Relaxed structures from a DFT study of an In dangling bond (backed by two P and one O) near the interface of HfO2 on In-terminated InP(001)

They can include metastable forms and reference structures, such as a clean host or a free molecule. Learned potentials proposed many of the starting structures, and made any amorphous part.

A periodic cell (HHf40In48O91P40, charge +1), relaxed in r2SCAN:
220
Lattice="11.8136 0 0 0 11.8136 0 -0.8021 0.7051 27.9106" pbc="T T T"
In 9.15 5.582 0.136
In 5.334 9.257 0.201
O 1.298 1.623 0.25
In 11.742 8.786 0.259
In 8.698 0.564 0.636
In 11.653 3.249 0.767
In 2.748 0.144 1.115
P 7.175 4.527 1.493
P 10.082 7.464 1.627
P 4.08 7.582 1.625
P 7.198 10.538 1.562
P 1.441 4.921 1.698
P 4.341 1.919 1.826
P 1.082 10.362 1.97
P 10.155 1.815 2.193
In 5.701 6.097 2.995
In 8.594 9.005 3.109
In 5.766 0.213 3.189
In 2.719 3.357 3.248
In 11.619 6.121 3.232
In 2.724 8.947 3.329
In 8.465 3.288 3.371
In 11.574 0.143 3.478
P 7.106 7.556 4.592
P 1.31 1.736 4.706
P 4.27 4.743 4.685
P 10.073 4.708 4.735
P 10.002 10.44 4.728
P 4.219 10.558 4.65
P 7.112 1.673 4.778
P 1.204 7.566 4.798
In 5.661 9.037 6.14
In 2.741 0.217 6.184
In 8.599 0.164 6.219
In 5.62 3.192 6.2
In 11.545 3.151 6.173
In 2.735 6.113 6.219
In 8.569 6.153 6.197
In 11.534 9.056 6.242
P 1.202 4.642 7.637
P 10.096 1.64 7.661
P 4.16 1.718 7.672
P 7.106 4.649 7.679
P 4.177 7.614 7.682
P 10.049 7.59 7.689
P 7.128 10.484 7.658
P 1.217 10.569 7.654
In 8.594 3.126 9.115
In 2.648 3.183 9.138
In 11.539 6.107 9.141
In 5.648 12.005 9.072
In 5.615 6.11 9.185
In 8.595 9.037 9.196
In 2.649 9.063 9.156
In -0.265 11.988 9.204
P 7.118 1.622 10.574
P 1.186 1.731 10.632
P 10.061 4.608 10.575
P 1.155 7.598 10.644
P 4.159 10.576 10.55
P 4.054 4.683 10.654
P 7.119 7.556 10.658
P 10.115 10.442 10.694
In 5.557 3.097 11.956
In 5.605 9.095 12.026
In 2.698 12.055 12.021
In -0.233 3.267 12.124
In 8.593 6.016 12.109
In 8.574 11.92 12.067
In 2.54 6.143 12.215
In -0.313 8.922 12.312
P 10.026 1.701 13.435
P 7.002 4.525 13.443
P 4.118 7.723 13.543
P 1.326 10.555 13.508
P 4.176 1.663 13.582
P 7.056 10.501 13.573
P 9.997 7.339 13.737
P 0.97 4.795 13.767
In 2.838 3.445 14.737
In 11.374 11.876 14.711
In 8.326 2.901 14.846
In 5.616 6.129 14.797
In 8.404 8.884 14.996
In 2.966 9.389 15.089
In 5.771 12.11 15.064
O 10.184 10.197 15.173
O 3.979 5.085 15.613
In 10.997 6.011 15.79
O 7.217 1.502 15.933
O 9.492 4.326 15.899
O 7.089 7.169 15.887
O 4.463 10.645 16.018
H 2.134 8.954 16.529
O -0.42 7.942 16.742
O 2.485 3.086 16.789
O -0.203 11.832 16.778
O 0.915 5.642 17.146
Hf 10.692 9.869 17.057
O 8.597 9.054 17.155
Hf 3.087 5.113 17.432
O 5.029 1.171 17.612
O 6.962 3.636 17.691
Hf 8.893 4.104 17.792
O 6.79 11.252 17.777
O 9.088 2.063 17.918
O 10.23 5.774 17.95
O 2.956 7.119 17.857
Hf 7.162 7.411 17.87
O -0.036 2.811 17.995
Hf 4.807 10.873 17.956
Hf 7.078 1.532 18.138
Hf 3.351 2.021 18.238
Hf 0.94 7.549 18.247
O 5.793 8.819 18.261
O 9.72 11.141 18.315
Hf 10.9 1.081 18.394
O 4.351 3.862 18.36
O 5.439 6.321 18.361
O 0.562 9.547 18.355
O 2.894 11.788 18.427
Hf 0.035 4.548 18.817
O 7.81 5.612 18.946
Hf 8.076 10.191 19.015
O 2.002 4.863 19.228
Hf 5.948 4.567 19.437
Hf 4.216 7.672 19.415
O 8.475 7.992 19.4
O 3.954 9.782 19.538
O 9.889 4.139 19.61
O 0.418 11.897 19.641
Hf 1.839 10.44 19.685
O 6.271 2.592 19.841
O -0.246 6.873 19.912
O 7.691 12.274 19.891
Hf 9.479 6.34 20.019
O 2.113 8.19 19.965
O 3.035 2.479 20.16
O 10.361 1.489 20.534
O 4.114 5.629 20.506
O 6.774 9.816 20.624
O 9.476 10.144 20.605
O 4.965 12.108 20.663
O 0.266 4.064 20.816
Hf 2.276 4.294 21.179
Hf 10.923 11.47 21.274
Hf 6.725 1.393 21.39
O 4.829 8.004 21.382
O 0.506 9.891 21.372
Hf 4.947 10.22 21.425
Hf 10.203 3.286 21.475
O 6.451 4.985 21.483
O 2.789 11.085 21.512
O 9.259 5.205 21.73
Hf 0.94 7.791 21.716
Hf 3.326 1.25 21.755
O 8.2 2.725 22.066
Hf 8.194 9.879 22.111
O 1.915 2.662 22.329
Hf 4.976 6.14 22.314
O 1.776 5.982 22.371
O 4.952 2.084 22.525
O 8.216 7.951 22.478
O 6.7 11.395 22.606
O 0.402 12.253 22.655
O 9.654 11.187 22.869
O -0.507 7.714 22.96
O 2.263 8.754 22.996
O 3.846 4.529 23.057
Hf 7.81 4.595 23.147
O 11.128 3.367 23.298
Hf 1.592 10.674 23.29
O 4.578 10.201 23.41
O 2.726 0.776 23.788
O 6.499 6.078 23.836
Hf 0.71 2.039 23.943
O 4.003 6.799 24.107
O 6.458 3.307 24.28
O 9.059 5.904 24.302
O 8.027 9.804 24.252
Hf 4.517 2.994 24.367
Hf 2.191 5.656 24.396
O -0.082 10.004 24.371
Hf 8.036 7.713 24.46
O 8.863 3.391 24.648
Hf 6.241 10.841 24.595
O 2.104 3.575 24.689
O 10.814 0.857 24.809
O 0.149 5.86 24.816
O 5.971 8.479 24.75
Hf 3.698 8.803 24.753
Hf 9.839 10.757 24.845
Hf -0.141 8.003 24.922
O 5.28 0.932 24.975
Hf 10.39 4.614 25.146
O 2.437 10.368 25.14
O 1.942 7.572 25.272
O 7.911 11.972 25.289
O 9.771 8.529 25.413
Hf 7.627 2.099 25.527
Hf 5.473 6.562 25.681
Hf 3.409 12.087 25.781
O -0.155 3.173 25.905
O 4.878 4.652 25.909
O 1.389 1.174 25.967
O 4.819 10.429 26.07
O 3.671 2.383 26.363
O 7.326 6.861 26.371
O 4.155 7.784 26.633
Hf -0.699 1.174 26.696
Hf 1.802 3.242 26.678
O 2.201 5.194 26.721
O 10.435 11.069 26.882
O 9.235 1.866 26.971
O 9.82 5.031 27.132
O 0.239 8.192 27.072
O 6.657 2.424 27.268
In 2.048 7.165 27.497
In 5.014 3.596 27.778
O 3.201 11.6 27.763

A periodic cell (HHf40In48O91P40, charge -1), relaxed in r2SCAN:
220
Lattice="11.8136 0 0 0 11.8136 0 -0.8021 0.7051 27.9106" pbc="T T T"
O 1.354 1.556 0.163
In 9.094 5.498 0.331
In 11.683 8.791 0.261
In 5.342 9.304 0.267
In 8.674 0.653 0.66
In 11.207 3.762 0.821
In 2.703 0.15 1.12
P 6.923 4.607 1.559
P 4.014 7.644 1.636
P 7.154 10.639 1.617
P 1.406 4.974 1.737
P 9.952 7.624 1.671
P 4.28 1.923 1.865
P 1.033 10.374 1.988
P 10.171 1.867 2.189
In 5.53 6.121 3.06
In 5.704 0.275 3.236
In 2.648 3.374 3.243
In 11.545 6.252 3.193
In 8.568 9.13 3.167
In 8.392 3.329 3.288
In 2.666 8.995 3.349
In 11.514 0.158 3.47
P 7.037 7.605 4.589
P 1.244 1.758 4.721
P 10.011 4.757 4.688
P 4.172 10.59 4.694
P 7.079 1.737 4.804
P 4.151 4.757 4.763
P 1.149 7.619 4.838
P 9.96 10.518 4.822
In 11.469 3.203 6.137
In 2.685 0.258 6.196
In 5.573 3.231 6.215
In 8.513 6.19 6.161
In 5.618 9.059 6.156
In 8.545 0.24 6.259
In 2.643 6.144 6.259
In 11.489 9.099 6.279
P 4.117 1.745 7.695
P 10.058 1.701 7.695
P 1.121 4.658 7.665
P 7.067 4.69 7.694
P 4.125 7.639 7.708
P 9.995 7.605 7.699
P 7.082 10.518 7.681
P 1.178 10.607 7.695
In 2.597 3.209 9.14
In 8.546 3.171 9.13
In 5.601 12.028 9.085
In 5.57 6.137 9.194
In 11.477 6.13 9.156
In 2.611 9.092 9.175
In 8.552 9.061 9.197
In 11.503 12.029 9.218
P 7.081 1.642 10.588
P 10.019 4.63 10.608
P 4.128 10.594 10.576
P 1.156 1.754 10.656
P 4.013 4.697 10.669
P 1.116 7.613 10.657
P 7.083 7.578 10.673
P 10.079 10.46 10.704
In 5.517 3.108 11.967
In 5.58 9.115 12.043
In 2.668 12.071 12.036
In -0.271 3.282 12.137
In 8.558 6.043 12.124
In 8.532 11.929 12.074
In 2.506 6.16 12.223
In -0.346 8.938 12.317
P 10.004 1.698 13.437
P 6.975 4.533 13.445
P 1.308 10.56 13.519
P 4.153 1.665 13.603
P 4.094 7.73 13.551
P 7.026 10.514 13.598
P 9.98 7.348 13.746
P 0.944 4.801 13.781
In 2.814 3.449 14.746
In 11.353 11.878 14.718
In 8.298 2.9 14.836
In 5.603 6.143 14.8
In 8.393 8.896 15.004
In 2.952 9.392 15.103
In 5.739 12.115 15.111
O 10.177 10.195 15.18
O 3.978 5.076 15.597
In 11.017 5.998 15.782
O 7.234 1.479 15.925
O 9.496 4.306 15.867
O 7.088 7.177 15.873
O 4.463 10.61 16.047
H 2.1 8.924 16.516
O -0.396 7.924 16.73
O 2.507 3.078 16.794
O -0.177 11.8 16.774
O 0.959 5.631 17.133
Hf 10.714 9.844 17.058
O 8.619 9.025 17.158
Hf 3.141 5.107 17.445
O 5.06 1.145 17.577
O 6.995 3.604 17.674
Hf 8.923 4.07 17.766
O 2.996 7.114 17.841
O 6.819 11.225 17.779
O 9.114 2.027 17.901
O 10.259 5.738 17.903
Hf 7.195 7.385 17.864
O -0.015 2.78 17.968
Hf 4.837 10.849 17.986
Hf 7.108 1.505 18.142
Hf 3.386 2.001 18.228
Hf 0.976 7.527 18.237
O 4.397 3.832 18.342
O 5.462 6.288 18.317
O 5.839 8.792 18.282
O 0.587 9.522 18.349
O 9.752 11.106 18.325
Hf 10.93 1.052 18.399
O 2.93 11.769 18.431
Hf 0.078 4.522 18.792
O 7.842 5.582 18.921
Hf 8.098 10.16 19.038
O 2.046 4.842 19.214
Hf 5.98 4.552 19.438
Hf 4.251 7.64 19.418
O 8.505 7.954 19.398
O 3.978 9.747 19.534
O 9.929 4.112 19.57
O 0.46 11.871 19.63
Hf 1.87 10.404 19.69
O 6.295 2.569 19.827
O -0.217 6.823 19.872
O 7.717 12.248 19.888
Hf 9.52 6.299 20
O 2.141 8.153 19.954
O 3.081 2.454 20.14
O 10.383 1.435 20.502
O 4.181 5.623 20.47
O 6.801 9.791 20.635
O 9.49 10.101 20.614
O 4.997 12.067 20.631
O 0.302 4.032 20.777
Hf 2.304 4.273 21.177
O 0.546 9.857 21.339
Hf 10.956 11.418 21.269
Hf 6.741 1.37 21.393
Hf 10.212 3.233 21.435
O 4.85 7.991 21.378
Hf 4.974 10.185 21.449
O 6.491 4.978 21.465
O 2.84 11.036 21.513
Hf 3.365 1.219 21.74
O 9.299 5.172 21.692
Hf 0.984 7.753 21.728
O 8.219 2.696 22.022
Hf 8.211 9.863 22.145
O 1.967 2.631 22.301
O 1.857 5.963 22.333
Hf 5.015 6.124 22.326
O 4.983 2.054 22.511
O 8.2 7.949 22.518
O 6.705 11.375 22.61
O 0.438 12.192 22.635
O -0.492 7.729 22.93
O 9.686 11.159 22.861
O 3.903 4.516 23.024
O 2.269 8.709 23.016
Hf 7.833 4.586 23.148
O -0.622 3.267 23.181
Hf 1.638 10.635 23.298
O 4.627 10.131 23.434
O 2.758 0.732 23.752
O 6.52 6.053 23.842
Hf 0.778 1.974 23.931
O 4.054 6.808 24.107
O 9.092 5.898 24.218
O 6.477 3.302 24.271
O 8.05 9.807 24.287
Hf 4.526 2.974 24.388
Hf 2.289 5.632 24.424
O -0.039 9.977 24.369
Hf 8.085 7.687 24.513
O 8.905 3.377 24.575
O 0.282 5.869 24.63
Hf 6.26 10.844 24.628
O 2.221 3.543 24.658
O 10.834 0.813 24.787
O 6.027 8.442 24.827
Hf 3.744 8.769 24.836
Hf 10.528 4.594 24.927
Hf -0.091 7.978 24.918
Hf 9.891 10.754 24.852
O 5.25 0.921 24.97
O 2.478 10.343 25.144
O 1.991 7.565 25.336
O 7.904 12.008 25.268
O 9.819 8.516 25.395
Hf 7.676 2.139 25.53
O -0.057 3.06 25.694
Hf 5.537 6.538 25.73
Hf 3.401 12.077 25.806
O 1.43 1.11 25.899
O 4.846 4.635 25.87
O 4.849 10.415 26.114
O 3.668 2.37 26.408
O 7.391 6.768 26.416
Hf -0.706 1.232 26.686
Hf 1.771 3.216 26.662
O 2.175 5.178 26.699
O 4.204 7.733 26.674
O 10.301 5.045 26.762
O 10.45 11.098 26.876
O 9.228 1.897 26.962
O 0.221 8.217 27.07
O 6.65 2.489 27.257
In 1.987 7.126 27.551
In 4.964 3.611 27.794
O 3.185 11.604 27.781

A periodic cell (HHf40In48O91P40, net moment 1 μB), relaxed in r2SCAN:
220
Lattice="11.8136 0 0 0 11.8136 0 -0.8021 0.7051 27.9106" pbc="T T T"
In 9.242 5.435 0.137
O 1.256 1.682 0.221
In 5.354 9.29 0.25
In 11.697 8.768 0.262
In 8.692 0.608 0.648
In 11.613 3.328 0.778
In 2.712 0.159 1.098
P 7.081 4.59 1.487
P 9.999 7.505 1.616
P 4.047 7.625 1.629
P 7.185 10.594 1.597
P 1.437 4.959 1.729
P 4.288 1.935 1.82
P 1.04 10.39 1.952
P 10.147 1.85 2.205
In 5.62 6.099 3.007
In 8.601 9.055 3.125
In 5.721 0.253 3.197
In 11.557 6.176 3.194
In 8.417 3.339 3.315
In 2.699 3.381 3.263
In 2.681 8.987 3.323
In 11.536 0.155 3.481
P 7.07 7.583 4.577
P 1.277 1.754 4.711
P 10.035 4.735 4.714
P 4.22 4.764 4.736
P 4.187 10.581 4.662
P 7.088 1.717 4.771
P 1.163 7.595 4.793
P 9.978 10.481 4.778
In 5.637 9.05 6.134
In 2.71 0.242 6.189
In 8.564 0.212 6.227
In 5.598 3.213 6.21
In 11.502 3.18 6.155
In 2.679 6.141 6.23
In 8.534 6.181 6.175
In 11.512 9.078 6.255
P 1.156 4.66 7.647
P 4.136 1.735 7.684
P 10.069 1.675 7.676
P 7.086 4.675 7.688
P 4.146 7.634 7.688
P 10.019 7.601 7.691
P 7.099 10.508 7.659
P 1.195 10.59 7.673
In 2.618 3.203 9.133
In 8.568 3.155 9.124
In 11.501 6.122 9.148
In 5.621 12.018 9.076
In 5.586 6.129 9.184
In 2.63 9.083 9.164
In 8.568 9.056 9.188
In 11.52 12.012 9.205
P 7.095 1.635 10.579
P 1.166 1.748 10.639
P 10.037 4.623 10.596
P 1.132 7.609 10.649
P 4.14 10.589 10.565
P 4.029 4.695 10.66
P 7.097 7.572 10.661
P 10.092 10.455 10.696
In 5.532 3.107 11.958
In 5.589 9.107 12.033
In 2.678 12.069 12.025
In -0.254 3.277 12.131
In 8.57 6.036 12.114
In 8.55 11.928 12.067
In 2.518 6.155 12.218
In -0.333 8.934 12.31
P 10.011 1.702 13.437
P 6.984 4.533 13.443
P 4.102 7.73 13.547
P 1.313 10.562 13.512
P 4.161 1.668 13.592
P 7.04 10.509 13.585
P 9.986 7.347 13.742
P 0.955 4.8 13.778
In 2.824 3.449 14.746
In 11.361 11.88 14.715
In 8.307 2.903 14.839
In 5.606 6.139 14.797
In 8.397 8.892 15.001
In 2.953 9.394 15.094
In 5.752 12.113 15.083
O 10.179 10.199 15.181
O 3.978 5.082 15.611
In 11.007 6.006 15.784
O 7.218 1.495 15.931
O 9.49 4.318 15.884
O 7.084 7.174 15.883
O 4.457 10.631 16.034
H 2.111 8.937 16.518
O -0.41 7.934 16.74
O 2.496 3.083 16.798
O -0.191 11.818 16.779
O 0.938 5.639 17.143
Hf 10.702 9.858 17.059
O 8.604 9.042 17.158
Hf 3.114 5.112 17.442
O 5.04 1.159 17.603
O 6.976 3.622 17.687
Hf 8.907 4.089 17.779
O 6.801 11.24 17.778
O 9.099 2.047 17.911
O 10.244 5.757 17.928
O 2.974 7.119 17.855
Hf 7.175 7.4 17.868
O -0.026 2.796 17.984
Hf 4.818 10.862 17.971
Hf 7.089 1.52 18.14
Hf 3.365 2.013 18.241
Hf 0.956 7.541 18.245
O 5.448 6.306 18.346
O 5.81 8.807 18.273
O 9.733 11.126 18.32
Hf 10.913 1.067 18.398
O 4.371 3.848 18.358
O 0.575 9.537 18.356
O 2.909 11.78 18.436
Hf 0.055 4.537 18.806
O 7.825 5.6 18.934
Hf 8.085 10.177 19.025
O 2.023 4.851 19.225
Hf 5.964 4.559 19.438
Hf 4.232 7.658 19.422
O 8.488 7.976 19.4
O 3.966 9.768 19.544
O 9.908 4.126 19.59
O 0.437 11.885 19.64
Hf 1.853 10.424 19.694
O 6.279 2.579 19.837
O -0.233 6.85 19.896
O 7.7 12.261 19.89
Hf 9.498 6.323 20.01
O 2.126 8.173 19.965
O 3.055 2.467 20.161
O 10.37 1.464 20.52
O 4.14 5.63 20.494
O 6.787 9.804 20.63
O 9.484 10.127 20.609
O 4.976 12.091 20.657
O 0.282 4.05 20.799
Hf 2.288 4.287 21.182
Hf 10.94 11.448 21.276
Hf 6.729 1.379 21.392
O 4.842 7.999 21.385
O 0.524 9.875 21.363
Hf 4.961 10.206 21.441
Hf 10.206 3.262 21.452
O 6.468 4.976 21.474
O 2.812 11.066 21.524
O 9.274 5.188 21.71
Hf 0.963 7.774 21.727
Hf 3.338 1.239 21.759
O 8.209 2.71 22.041
Hf 8.205 9.866 22.124
O 1.934 2.652 22.324
Hf 4.996 6.132 22.322
O 1.807 5.97 22.367
O 4.963 2.067 22.527
O 8.22 7.943 22.49
O 6.703 11.38 22.61
O 0.42 12.229 22.65
O 9.669 11.172 22.868
O 3.872 4.524 23.044
O -0.496 7.71 22.953
O 2.266 8.735 23.01
Hf 7.821 4.583 23.144
O -0.653 3.328 23.242
Hf 1.612 10.657 23.303
O 4.603 10.166 23.428
O 2.725 0.767 23.797
O 6.516 6.065 23.832
Hf 0.741 2.017 23.946
O 4.033 6.804 24.107
O 6.473 3.3 24.277
O 9.087 5.885 24.264
O 8.041 9.795 24.265
Hf 4.524 2.985 24.384
Hf 2.246 5.644 24.413
O -0.061 9.987 24.371
Hf 8.066 7.691 24.479
O 8.889 3.366 24.603
Hf 6.255 10.833 24.613
O 2.173 3.554 24.682
O 10.841 0.829 24.802
O 0.21 5.854 24.755
O 6.005 8.459 24.792
Hf 3.723 8.784 24.8
Hf 9.861 10.743 24.849
Hf -0.111 7.986 24.925
O 5.278 0.918 24.977
Hf 10.459 4.582 25.039
O 2.459 10.357 25.149
O 1.971 7.565 25.301
O 7.918 11.977 25.279
O 9.797 8.516 25.403
Hf 7.653 2.107 25.526
Hf 5.516 6.55 25.706
O -0.088 3.106 25.779
Hf 3.418 12.076 25.807
O 4.859 4.646 25.878
O 1.42 1.135 26.014
O 4.836 10.416 26.098
O 3.688 2.376 26.38
O 7.38 6.791 26.371
Hf -0.695 1.179 26.693
Hf 1.81 3.228 26.675
O 2.186 5.186 26.718
O 4.183 7.75 26.651
O 10.441 11.068 26.873
O 9.242 1.867 26.964
O 9.994 4.976 26.972
O 0.233 8.196 27.07
O 6.663 2.456 27.257
In 2.033 7.153 27.527
In 5.008 3.62 27.789
O 3.214 11.612 27.787

A periodic cell (HHf40In48O91P40, charge +1), relaxed in HSE06:
220
Lattice="11.8136 0 0 0 11.8136 0 -0.8021 0.7051 27.9106" pbc="T T T"
O 1.308 1.629 0.25
In 9.145 5.592 0.151
In 5.343 9.327 0.238
In 11.769 8.799 0.27
In 8.698 0.583 0.662
In 11.664 3.261 0.787
In 2.753 0.167 1.135
P 7.189 4.523 1.517
P 10.105 7.47 1.633
P 4.105 7.597 1.613
P 7.213 10.559 1.603
P 1.458 4.92 1.717
P 4.357 1.923 1.852
P 1.101 10.371 1.988
P 10.172 1.821 2.206
In 5.713 6.104 2.998
In 8.616 9 3.119
In 5.774 0.224 3.222
In 11.633 6.122 3.24
In 2.731 3.359 3.266
In 2.746 8.946 3.326
In 8.486 3.292 3.385
In 11.584 0.145 3.489
P 7.119 7.558 4.595
P 1.32 1.735 4.716
P 10.091 4.711 4.744
P 4.284 4.75 4.69
P 10.015 10.443 4.736
P 4.229 10.556 4.661
P 7.131 1.683 4.792
P 1.223 7.571 4.795
In 5.674 9.037 6.142
In 2.749 0.215 6.189
In 8.611 0.165 6.225
In 5.633 3.198 6.204
In 11.558 3.153 6.178
In 2.745 6.116 6.219
In 8.581 6.154 6.196
In 11.55 9.054 6.239
P 1.214 4.645 7.637
P 10.107 1.642 7.662
P 4.171 1.718 7.666
P 7.121 4.652 7.678
P 4.189 7.615 7.679
P 10.063 7.589 7.683
P 7.138 10.485 7.658
P 1.227 10.566 7.654
In 8.605 3.127 9.111
In 2.658 3.182 9.13
In 11.545 6.103 9.137
In 5.654 12.004 9.066
In 5.627 6.111 9.176
In 8.607 9.034 9.186
In 2.66 9.062 9.151
In -0.257 11.985 9.195
P 4.166 10.575 10.544
P 7.125 1.622 10.561
P 1.193 1.728 10.617
P 10.071 4.605 10.574
P 4.065 4.683 10.637
P 1.161 7.595 10.634
P 7.134 7.553 10.646
P 10.125 10.438 10.683
In 5.566 3.101 11.935
In 5.618 9.089 12.006
In 8.58 11.916 12.044
In 2.7 12.054 12.006
In -0.225 3.255 12.115
In 8.599 6.012 12.102
In 2.546 6.136 12.194
In -0.306 8.916 12.297
P 10.025 1.691 13.421
P 7.004 4.524 13.427
P 4.125 7.719 13.513
P 7.07 10.491 13.55
P 1.322 10.559 13.493
P 4.183 1.667 13.551
P 0.987 4.784 13.745
P 10.001 7.336 13.732
In 2.854 3.441 14.726
In 11.359 11.86 14.703
In 8.321 2.891 14.827
In 5.612 6.126 14.777
In 8.405 8.88 14.992
In 2.981 9.397 15.049
In 5.778 12.107 15.017
O 10.184 10.18 15.169
O 3.983 5.086 15.605
In 10.985 6.011 15.788
O 7.189 1.513 15.913
O 9.473 4.314 15.886
O 7.064 7.164 15.881
O 4.466 10.667 15.984
H 2.176 8.934 16.493
O -0.429 7.934 16.744
O 2.495 3.076 16.773
O -0.235 11.832 16.764
O 0.906 5.636 17.137
O 8.584 9.054 17.144
Hf 10.687 9.864 17.054
Hf 3.068 5.101 17.415
O 5.02 1.162 17.63
O 6.956 3.627 17.707
Hf 8.887 4.093 17.781
O 6.777 11.249 17.784
O 9.072 2.053 17.91
O 10.229 5.753 17.93
O 2.946 7.101 17.863
Hf 7.15 7.418 17.862
Hf 4.797 10.867 17.93
O -0.055 2.8 17.987
Hf 7.059 1.528 18.138
Hf 3.348 2.022 18.241
Hf 0.932 7.544 18.242
O 5.77 8.821 18.244
O 0.576 9.543 18.329
O 9.716 11.124 18.318
Hf 10.879 1.075 18.391
O 4.343 3.869 18.354
O 5.446 6.334 18.399
O 2.891 11.788 18.422
Hf 0.028 4.536 18.808
O 7.812 5.61 18.92
Hf 8.064 10.195 19.026
O 1.995 4.835 19.212
Hf 5.944 4.563 19.433
Hf 4.205 7.676 19.415
O 8.467 7.987 19.389
O 3.949 9.787 19.535
O 9.883 4.14 19.601
O 0.397 11.882 19.633
Hf 1.831 10.442 19.679
O 6.257 2.587 19.847
O -0.255 6.863 19.893
O 7.673 12.276 19.889
Hf 9.472 6.328 19.998
O 2.101 8.193 19.959
O 3.031 2.469 20.164
O 10.356 1.486 20.535
O 4.093 5.613 20.521
O 6.764 9.816 20.634
O 9.452 10.153 20.614
O 4.959 12.111 20.703
O 0.259 4.061 20.804
Hf 2.268 4.29 21.168
Hf 10.913 11.466 21.273
Hf 6.712 1.394 21.396
O 4.815 7.996 21.372
O 0.503 9.891 21.368
Hf 4.935 10.215 21.427
Hf 10.197 3.289 21.471
O 6.445 4.993 21.481
O 2.782 11.088 21.511
O 9.252 5.207 21.718
Hf 0.949 7.795 21.722
Hf 3.324 1.253 21.77
O 8.195 2.733 22.068
Hf 8.181 9.886 22.13
O 1.913 2.667 22.331
Hf 4.966 6.134 22.316
O 1.777 5.977 22.367
O 4.945 2.095 22.541
O 8.195 7.965 22.505
O 6.702 11.399 22.621
O 0.389 12.253 22.652
O 9.656 11.166 22.878
O -0.487 7.72 22.971
O 2.263 8.759 22.991
O 3.849 4.532 23.088
Hf 7.808 4.596 23.146
O 11.119 3.364 23.291
Hf 1.582 10.675 23.288
O 4.589 10.182 23.416
O 2.701 0.765 23.785
O 6.49 6.071 23.842
Hf 0.701 2.042 23.935
O 4 6.799 24.109
O 6.471 3.294 24.301
O 9.048 5.903 24.307
O 8.014 9.812 24.274
Hf 4.53 3 24.386
Hf 2.183 5.661 24.393
O -0.084 10.009 24.382
Hf 8.028 7.718 24.476
Hf 6.227 10.849 24.608
O 8.869 3.401 24.658
O 2.085 3.58 24.687
O 10.803 0.856 24.818
O 0.139 5.867 24.828
O 5.966 8.47 24.777
Hf 3.696 8.797 24.765
Hf -0.138 8.011 24.931
Hf 9.837 10.758 24.855
O 5.24 0.921 24.977
O 2.439 10.368 25.133
Hf 10.383 4.628 25.165
O 1.935 7.574 25.261
O 7.895 11.983 25.297
O 9.77 8.536 25.412
Hf 7.654 2.108 25.55
Hf 5.47 6.554 25.685
Hf 3.387 12.088 25.783
O -0.169 3.175 25.909
O 4.892 4.641 25.946
O 1.378 1.187 25.959
O 4.809 10.428 26.095
O 3.659 2.391 26.37
O 7.32 6.855 26.388
O 4.134 7.752 26.624
Hf -0.693 1.18 26.697
Hf 1.795 3.253 26.666
O 2.19 5.205 26.718
O 10.452 11.07 26.892
O 9.236 1.856 26.996
O 0.258 8.203 27.086
O 9.819 5.036 27.161
O 6.66 2.416 27.286
In 2.065 7.171 27.489
In 5.026 3.587 27.798
O 3.187 11.625 27.773
